Crystal  Symmetry  Theory  Computed absorption onset relative to the band gap [eV]  Photon energy at which the direct absorption coefficient reaches 10 μm⁻¹ [eV]  α at 589 nm (direct transitions only) [per μm]  Ideal PCE at 0.5 μm absorber thickness (direct transitions only) [%]
monoclinic Tl3Pu2TiS6  C2/m, monoclinic  r²SCAN shifted to the HSE06 gap  0.05  2.00  19  26.0